Calculations on an orthorhombic (Pca2_1) Hf₀.₅Zr₀.₅O₂(001) ferroelectric capacitor with O-terminated RuO₂(100) electrodes at zero bias (8 cation planes thick, ordered alloy, rutile RuO2 strained to fit the film, abrupt single-domain model, polarization counted from cubic fluorite, with 1/2 O removed for each outermost cation at its top interface, polarized away from the top interface) with RPBE on r2SCAN+rVV10 geometries (remark: not checked against measurements; an energy is sensitive to spin; the reference film became distorted at an interface; includes any change in the interface's reconstruction) yield an uncorrected reaction energy for oxygen loss from the stoichiometric interface, referred to O₂ at 0 K of 1.61 eV per O removed. Calculations on a shorted capacitor of polar (Pca21) Hf0.5Zr0.5O2 (001) between N-ended TiN(111) electrodes (8 cation planes thick, ordered alloy, rock-salt TiN strained to fit the film, abrupt single-domain model, polarization counted from cubic fluorite, with 1 O removed for each outermost cation at its top interface, polarized away from the top interface) with PBEsol on r2SCAN+rVV10 geometries (remark: not checked against measurements; an electrode reconstructed in the reference capacitor; includes any change in the interface's reconstruction) yield an uncorrected reaction energy for oxygen loss from the stoichiometric interface, referred to O₂ at 0 K of 1.16 eV per O removed.